Calculated properties

| compound | symmetry | method | hydrostatic bulk modulus [GPa] |
|---|---|---|---|
| CuAlTe2 | I-42d | r2SCAN, under hydrostatic pressure | 56 |
| Si2BP | #122 | r2SCAN, under hydrostatic pressure | 126 |